## Hf4C2BiAs (space group #187)
r2SCAN results
intensity reflection coefficient at 450 nm: 43 %
intensity reflection coefficient at 550 nm: 57 %
intensity reflection coefficient at 633 nm: 57 %
intensity reflection coefficient at 650 nm: 57 %

## titanium chromium antimonide (Ti4CrSb2) (space group #140)
r2SCAN results
elastic tensor component C11: 160 GPa
elastic tensor component C12: 41.9 GPa
elastic tensor component C13: 37.7 GPa
elastic tensor component C33: 143 GPa
elastic tensor component C44: 46.9 GPa
elastic tensor component C66: 70.7 GPa

## gamma-stannous fluoride (space group #92)
r2SCAN results
in-plane (ab) electron effective mass: 0.70 m0
electron mass parallel to the c-axis: 0.75 m0

## PdTeSe (space group #11)
HSE06 results
computed energy gap: 0.00 eV